First-principles data

Q: What does LDA on r²SCAN+rVV10 geometries give for a free-standing (111) film of 5 cation layers cut from non-polar orthorhombic (Pbcn) Hf0.5Zr0.5O2 (indexed on a 4.9 × 5.7 × 5.2 Å cell, Hf and Zr in alternate planes, with 2 × (O replaced by 2 F) on each face per 48 Å² cell) (remark: not checked against measurements; the bare film is only metastable)?
A: The oxygen-to-fluorine substitution energy of the bare film per O replaced by 2 F (reactant HF, byproduct H2O, negative if favorable) is -2.537 eV.